Simulation summary

Compound  Symmetry  Case  Functional  Result
rhombohedral ordered PbS0.75Se0.25  R-3m, #166  (11-20) slab, 8.4-Å-thick slab  HSE03  ionization energy 4.92 eV
orthorhombic Ta4HfNbC6  Cmmm, #65  -  DFT (PBE)  average bond length from Hf to its 6 closest atoms 2.261 angstrom